Within DFT-r2SCAN, Sn3O4 (P42/mbc) is found to have a ΔEf of -1.6 eV atom⁻¹. Fe3Ni20B6 (Fm-3m) was studied in DFT-r2SCAN, where its ρ_calc equals 8.37 g/cm³, its energy above the convex hull of competing phases equals -8 meV per atom, its energy of cohesion equals 5.21 eV atom⁻¹ and its electronic density of states at the Fermi level N(EF) equals 0.52 per eV per atom.